{"formula": "CaAl2S4", "sg": "Fddd, #70", "xc": "DFT (r2SCAN)", "volume per atom [Å³/atom]": 21.9}
{"formula": "Sr4Ti3Nb2O15", "sg": "R-3m", "xc": "DFT (r2SCAN)", "volume per atom [Å³/atom]": 12.6}
{"formula": "ZnScMo3O8", "sg": "Cc", "xc": "r²SCAN+U", "volume per atom [Å³/atom]": 12.1}
{"formula": "ZnMnSn2O6", "sg": "R3, #146", "xc": "r²SCAN+U", "volume per atom [Å³/atom]": 11.8}